Q: What does PBE0 give for the carbon-gallium pair (C_N–Ga_Al) in wurtzite AlN (remark: C_N–Ga_Al(+5) may not be converged; C_N(+5) may not be converged)?
A: The binding energy E_b ((C_N–Ga_Al)[+5] from C_N[+5] + Ga_Al[0], positive if bound) is 0.94 eV.

Task: estimate the r2SCAN+rVV10 with HSE06 band edges result for Te vacancy in Zn5Te4S (Imm2) (site 4d at 0 0.3 0.29).
Answer: full width at half maximum of the emission band at room temperature for hole capture at charge -2 0.30 eV